{"formula": "ZnTe", "sg": "F-43m", "case": "Te-site Se, Δμi = 0 for all elements, relative to the elemental phases", "xc": "r2SCAN+rVV10 with HSE06 band edges", "remark": "not checked against measurements", "formation energy with the Fermi level at midgap [eV]": -0.44, "energetically most favorable charge state, Fermi level halfway between VBM and CBM [e]": 0.00}
{"formula": "the gas-phase dissociative electron attachment e⁻ + [AlI3]2 → AlI3⁻ + AlI3", "xc": "CCSD(T)//ωB97X-D3(BJ)", "remark": "not checked against measurements", "0 K thermochemical threshold energy [eV]": -0.77}
{"formula": "Ga(C2H5)3 + HBr → Ga(C2H5)2Br + C2H6 (gas-phase protonolysis)", "xc": "transition-state theory with Eckart tunneling on ωB97M-V//ωB97X-D3(BJ)", "remark": "this method missed its lab check on rates", "base-10 logarithm of the high-pressure-limit probability of reaction per collision at 100 °C": -5.3, "base-10 logarithm of the high-pressure-limit probability of reaction per collision at 200 °C": -5.0, "base-10 logarithm of the high-pressure-limit probability of reaction per collision at 300 °C": -4.8, "base-10 logarithm of the high-pressure-limit probability of reaction per collision at 400 °C": -4.7}
{"formula": "lone Ir ad-atom on Pd(111)", "xc": "transition-state theory on RPBE with PBEsol's prefactor", "remark": "the same calculation in r2SCAN+rVV10 missed its lab check on barriers; the slab's magnetism may be an artefact", "per-path rate constant for hopping in the lowest-barrier direction at 25 °C [s⁻¹]": 3.3e+10, "per-path rate constant for hopping in the lowest-barrier direction at 100 °C [s⁻¹]": 7.7e+10}
{"formula": "adsorbate-free Nb(110) surface", "case": "ordered monolayer of the amine C12H27N (R-NH2 → RNH2*, R = dodecyl), surface density 5.21 molecules per nm², 2 in each cell", "xc": "r2SCAN+rVV10 on rev-vdW-DF2 geometries", "remark": "not checked against measurements", "average reaction energy per adsorbate (uncoated surface and gas as reference, negative = favourable) [eV]": -1.87, "work function of the unfunctionalized surface [eV]": 4.68}
{"formula": "fluorinated α-Al2O3(1-102) with 8.2 terminal F and 8.2 bridging F per nm²", "case": "recoil ejection of AlF3 from the surface, one trajectory at a recoil energy of 9.952 eV, collective outward-normal kick to AlF3 including bridging ligands, 3 Al-O and 4 F-Al surface bonds, Al 1.57 Å below the highest atom, 1.22 nm² cell, 0 K", "xc": "r2SCAN molecular dynamics", "remark": "may be off, as the trajectory didn't conserve energy well", "outward normal displacement Δz of AlF3 at 159.21 fs [Å]": 3.53, "outward normal displacement Δz of AlF3 at 201.02 fs [Å]": 4.02, "outward normal displacement Δz of AlF3 at 248.85 fs [Å]": 4.51}
{"formula": "amorphous oxide with a metal composition of In:Ga:Zn = 1:1:2", "case": "O atom (neighbours Ga at 1.96 Å (which has 5 O), Zn at 2.00 Å (4 O), In at 2.06 Å (4 O)), pristine structure from quench run 8, 1 eV line broadening, absolute energy scale set by the measured peak of ZnO", "xc": "r2SCAN with a full core hole", "remark": "not checked against measurements; a learned potential made the glass", "O K-edge XAS peak cross-section (1st of 3 peaks) [Mb]": 0.83, "σ_peak (O K-edge, 2nd of 3 peaks) [Mb]": 0.91, "O K-edge XANES peak cross-section (peak 3 of 3) [Mb]": 0.44}
{"formula": "clean (111) surface of Pt", "case": "reaction Cl* + H* → HCl (ligand's removal by adsorbed hydrogen; following HCl → Cl* + H*), surface cell area 1.07 nm²", "xc": "RPBE//r2SCAN+rVV10", "remark": "not checked against measurements; its electronic state is in doubt", "activation barrier from the start of the path [eV]": 0.43, "reverse barrier from the adsorbed products [eV]": 0.04, "maximum uphill energy along the full pathway through desorption, from any state to any later one [eV]": 0.43}
{"formula": "second intermediate in the aqueous cleavage of the Ge-O bond of Ge(GeH3)(OH)2-OGeH3 (a cluster model of germanium's native oxide) by HF", "case": "3 further explicit waters, etchant at 1 mol/L, associative path; at this point: adduct", "xc": "B3LYP-D4/C-PCM", "Ge-O bond distance (bond to the leaving group) [Å]": 1.831, "new Ge–F bond length [Å]": 1.974, "angle subtended at the central atom by the added group and the leaving group [°]": 87}
{"formula": "aqueous conversion of [Hf(HPO4)(OH)(H2O)4]⁺ (pentagonal bipyramidal, singlet, ligand bound by 2 phosphoryl O, protonated at phosphoryl O) to [Hf(H2PO4)(OH)2(H2O)4]⁺ (pentagonal bipyramidal, singlet, ligand bound by 1 phosphoryl O, protonated at phosphoryl O ×2)", "case": "balanced by liquid water; ligand, in any protonation state: phosphate", "xc": "r2SCAN-D4/SMD//B3LYP-D4 with no outer waters", "remark": "not checked against measurements", "ΔG° at 25 °C [kJ mol⁻¹]": 9.3}
{"formula": "Al(CH3) adsorbed on Al-terminated γ-TiAl(110) precovered with 11.0 C per nm²", "case": "1.37 nm² surface supercell", "xc": "rev-vdW-DF2", "remark": "the surface itself rearranges; the layer rearranges into a lower form than its reference; may include a further rebuilding of the surface", "net Bader charge of the adsorbate [e]": 0.96, "work function change upon adsorption, ΔΦ [eV]": -0.04, "highest harmonic wavenumber of the adsorbate [cm^-1]": 3014}
{"formula": "zinc blende GaSb", "case": "Ga-site Ca", "xc": "r2SCAN+rVV10", "Bader charge on Ca for defect charge state q = -1 [e]": 1.32}
{"formula": "Ir(EtCp)(chd) adsorbed on Ir(211) precovered with 7.7 NH per nm²", "case": "1.82 nm² cell, chd: 1,3-cyclohexadiene", "xc": "RPBE//rev-vdW-DF2", "remark": "the same calculation in rev-vdW-DF2 missed its lab check on clean surfaces; an adsorbate's ring lies on the surface, and has nearly left its metal; it binds differently on the clean surface", "change in adsorption energy relative to the clean surface (positive = weaker binding) [eV]": 3.95}
{"formula": "4H-SiC", "sg": "P63mc", "case": "Mg on Si's site next to interstitial O, 4H polytype, charge -1, spin 1/2, on the quasi-cubic site of Si, about Cs symmetry, nucleus: Si with 4 C at 1.81 to 1.88 Å, 1.81 Å from the atom with the most spin, mean of 2 alike", "xc": "DD-PBE0 on HSE06 geometries", "remark": "the isotropic part lacks core polarization", "isotropic hyperfine interaction with the ²⁹Si nucleus [MHz]": 29.1, "b(²⁹Si) (A∥ = a + 2b) [MHz]": 0.69}
{"formula": "reaction Ti(N(CH3)2)2Cl2* → Ti(N(CH3)2)Cl2* + N(CH3)2* on Al-terminated Al3Ti(110) precovered with 17.1 H per nm²", "case": "1.4 nm² surface supercell", "xc": "harmonic transition-state theory on RPBE//rev-vdW-DF2", "remark": "the layer rearranges into a higher form than its reference, and a lower one may exist; the search may have missed a lower arrangement of the layer; may be too fast, as any rise to the separated fragments isn't counted; the reactant is unbound in this method, so this means little", "log10 of the forward rate coefficient in s⁻¹ at 200 °C": 8.2, "log10 of the forward rate coefficient in s⁻¹ at 300 °C": 9.1, "log10 of the forward rate coefficient in s⁻¹ at 400 °C": 9.8}
{"formula": "amorphous oxide with a metal composition of In:Ga:Zn = 1:3:6", "case": "O atom (bonded to 2 In and 2 Zn; 2.67 Å from the defect) at an O vacancy (charge 0; the missing O was bonded to 3 In and 1 Zn; nearest metals In at 2.0 Å, Zn at 2.4 Å, In at 2.5 Å, In at 2.5 Å and In at 3.0 Å)", "xc": "HSE06 on r2SCAN geometries", "remark": "such values missed their lab check; a learned potential made the glass; it may ionize in a larger cell", "¹⁷O C_Q [MHz]": -1.97}
{"formula": "hydroxylated wurtzite ZnO(0001), with 5.6 bridging OH per nm²", "case": "reaction O-H* + InMe2(dmp) → O-InMe(dmp)* + CH4 (first ligand exchange; dmp = 3-dimethylaminopropyl), 1.08 nm² cell", "xc": "transition-state theory on rev-vdW-DF2//r2SCAN+rVV10", "remark": "r2SCAN+rVV10 missed its lab check on barriers; the polar slab has an unscreened field", "base-10 logarithm of the rate constant (s⁻¹) at 100 °C, with an intermediate as the initial state": 1.6, "base-10 logarithm of the rate constant (s⁻¹) at 200 °C, with an intermediate as the initial state": 4.0, "base-10 logarithm of the rate constant (s⁻¹) at 300 °C, with an intermediate as the initial state": 5.6, "base-10 logarithm of the rate constant (s⁻¹) at 400 °C, with an intermediate as the initial state": 6.7}
{"formula": "Mg at the Rh/TiN coincidence phase boundary with (111) planes facing each other and N-terminated TiN", "case": "solute coverage 1 atom per 1.00 nm², 16:13 coincidence cell, 13.9° rotation, TiN strained -0.4% and -0.4%", "xc": "RPBE", "remark": "not checked against measurements; an idealized interface, with no sites tried inside the TiN", "segregation energy at the most stable site, relative to a substitutional site in bulk Rh (negative = favorable segregation) [eV]": -1.05}
{"formula": "a-InGaZnO4 (cooling rate 270 K/ps)", "case": "O atom (of those within 4 Å) whose 1s level changes most at an O vacancy (charge +2)", "xc": "r2SCAN ΔSCF", "remark": "not checked against measurements; a learned potential made the glass; without the cell's charged background, about 0.2 eV higher per unit of positive charge; some sites aren't minima in HSE06; some sites include a lasting rearrangement of the glass", "O 1s core-level shift (CLS) averaged over 34 sites and referenced to the mean O binding energy in the defect-free film [eV]": 0.59, "ΔBE(O 1s) relative to the O mean in the defect-free film (min of 34 sites) [eV]": -0.94, "highest O 1s core-level shift among 34 sites, relative to the mean O 1s binding energy of the defect-free film [eV]": 1.40}
{"formula": "CuO (111) surface, no adsorbates", "case": "reaction Cu* + TiF4(g) → [1 Ti in Cu's place, with 2 F adsorbed]* + CuF2(g) at a top Cu atom (originally bonded to 3 O), surface unit cell of 1.39 nm²", "xc": "r2SCAN+rVV10", "remark": "not checked against measurements; r2SCAN+rVV10 distorts this crystal's cell", "reaction energy ΔE of the surface conversion [eV]": 1.38}
{"formula": "N(CH3)2* → CH3NCH2* + H* on the Al-terminated Ni2Al3(10-11) surface", "xc": "optB88-vdW//rev-vdW-DF2", "remark": "not checked against measurements", "reaction energy with each species adsorbed separately [eV]": -0.26}
{"formula": "HfO2/Si(001) stack", "case": "Si atom (bonded to 1 O at 1.64 Å and 3 Si at 2.33 to 2.42 Å; bonded to the added O; 0.7 Å into the Si from the interface) at a Si dangling bond (backed by three Si) with added OH (charge 0; 0.5 Å into the amorphous HfO2 from the interface) in a stack", "xc": "PBEsol ΔSCF on HSE06 geometries", "remark": "atoms' shifts narrowly missed their lab check; one small model of the interface; the frozen core made Si's shifts 12% too large in test molecules", "Si 2p core-level binding-energy shift ΔEB from the average peak position inside the pristine silicon [eV]": 0.49, "Si 2p initial-state shift with respect to the average binding energy in the interior of the silicon without the defect [eV]": 0.22, "final-state component of the Si 2p CLS (vs. defect-free Si interior average) [eV]": 0.27}
{"formula": "wurtzite AlN", "sg": "P63mc", "case": "Ca on Al's site next to Zr on Al's site, charge +1, spin 1/2, about C1 symmetry", "xc": "HSE06", "N↑ − N↓ summed over all Al atoms [electrons]": -0.01, "N↑ − N↓ summed over all Ca atoms [electrons]": 0.05, "N↑ − N↓ summed over all N atoms [electrons]": 0.96, "N↑ − N↓ summed over all Zr atoms [electrons]": 0.00}
{"formula": "bulk InSb (F-43m) in which 6.25% of the antimony sites are occupied by tellurium (impurity density 9.0×10²⁰ cm⁻³)", "case": "periodic doping, neutral charge state, lattice vectors held at pristine r2SCAN+rVV10 values, SOC off", "xc": "HSE06 on r2SCAN geometries", "remark": "this method missed its lab check", "Burstein–Moss shift of the undoped host at the same electron concentration in the rigid-band approximation [eV]": 1.222, "electron optical mass (pristine host, rigid-band model, same carrier concentration) [m₀]": 0.201, "unscreened plasma energy of the undoped host in the rigid-band approximation at the same electron concentration [eV]": 2.49}
{"formula": "intermediate II of the aqueous-phase cleavage of Si–Ge in SiH(OH)2–GeH3 (SiGe cluster) by HF2⁻ together with NH4⁺", "case": "3 further explicit waters, etchant at 1 mol/L, its parts already together, associative path; at this point: with the bond broken and a new group on the center", "xc": "ωB97M-V/SMD//B3LYP-D4", "IAO net charge q(Si) of the central atom [e]": 1.73, "net atomic charge of the leaving Ge from IAO population analysis [e]": -0.33, "Wiberg bond index (WBI) for the new Si-F bond": 0.61}
{"formula": "beta-Ga2O3", "sg": "C2/m", "case": "complex of Ga-site Mg and O-site N, charge +3, spin 1/2, on the O site with 3 Ga at a mean 1.91 Å and the Ga site with 6 O at a mean 2.00 Å, about C1 symmetry, nucleus: Ga with 6 O at 1.89 to 2.25 Å, 3.01 Å from the atom with the most spin", "xc": "PBEsol on HSE06 geometries", "⁶⁹Ga quadrupolar coupling constant CQ [MHz]": 22.2, "atomic spin population (Voronoi partitioning) [electrons]": 0.002}
{"formula": "Rh(111)/double-layer graphene coincidence interface containing Co", "case": "lowest-energy site, 0.81 nm² per solute atom, 13:16 surface-cell supercell match, 13.9° in-plane twist, strain of -1.6% and -1.6% applied to graphene", "xc": "r2SCAN+rVV10", "remark": "an idealized interface, with no sites tried inside the graphene", "distance between the cobalt solute and its closest rhodium neighbor [Å]": 2.59, "Bader charge on the Co solute atom [e]": 0.53, "on-site moment of the Co solute by Hirshfeld population analysis [Bohr magnetons]": 2.20, "Voronoi volume of the Co solute [Å3]": 13.0}
{"formula": "clean (110) facet of RuO2", "case": "ordered monolayer of the alcohol C4H10O (R-OH → RO* + H*, R = butyl, H* on a surface anion), surface density 3.4 molecules per nm², 2 in each cell", "xc": "rev-vdW-DF2", "remark": "r2SCAN+rVV10's magnetism here may be an artefact; without spin, though the layer may be magnetic", "tail gauche bond count [per cell]": 0, "mean number of surface anchoring bonds [per molecule]": 1, "average distance from the adsorbate's O to the surface Ru atoms it is bonded to [Å]": 1.97}
{"formula": "Si_C defect near the SiO2/4H-SiC interface, polar-face model 3", "case": "6.4 Å deep in 4H-SiC from interface 1, SiO2 on the (0001) Si face, 4-fold Si-coordinated site", "xc": "TASK", "remark": "one site in one model; shallow levels aren't counted", "favoured charge state with the Fermi energy at the 4H-SiC VBM [e]": 1, "equilibrium defect charge with EF aligned to the bottom of the conduction band of 4H-SiC [e]": 0.00}
{"formula": "ScF3 bulk", "sg": "Pm-3m", "case": "etch reaction ScF3(s) + 3 HNMe2(g) → Sc(NMe2)3(g) + 3 HF(g)", "xc": "rev-vdW-DF2//r2SCAN+rVV10", "remark": "only r2SCAN+rVV10 has a lab check's verdict", "net reaction energy per atom removed [eV]": 7.22}
{"formula": "reactant complex of the gas-phase abstraction Ru(cymene)(chd) + CH3 → Ru(cyclo[C(C(CH3)2)CHCHC(CH3)CHCH])(chd) + CH4", "case": "doublet; chd: 1,3-cyclohexadiene, cymene: p-cymene", "xc": "r2SCAN-D4//ωB97X-D3(BJ)", "remark": "not checked against measurements", "enthalpy at 298 K with respect to the infinitely separated reactants [kJ mol⁻¹]": -5.1}
{"formula": "Ga-Zn-O in the amorphous phase (Ga:Zn at. ratio 1:1)", "case": "Ga atom (bonded to 4 O; 2.40 Å from the defect) at an O vacancy holding two H (charge +2; as one H on metal and a hydroxyl; the missing O was bonded to 2 Ga and 1 Zn; nearest metals Ga at 1.7 Å, Ga at 1.9 Å, Zn at 2.3 Å, Zn at 2.7 Å and Ga at 3.4 Å)", "xc": "LAK on r2SCAN geometries", "remark": "such values missed their lab check; a learned potential made the glass", "NQCC C_Q for Ga-71 [MHz]": 17.0}